Calculations on orthorhombic Cu5PtSc6 (Cmmm, orthorhombic) with PET-OMat-S (machine-learned potential) (remark: without LO-TO splitting) yield an ω_max(Γ) of 243 cm^-1.
Calculations on tetragonal AlCuAg2 (P4mm, tetragonal) with PET-MAD-S 1.6 (machine-learned potential) (remark: doubtful: it relaxed to a cell whose proportions differ from the given one's by over 8%; without LO-TO splitting) yield an ω_max(Γ) of 265 cm^-1.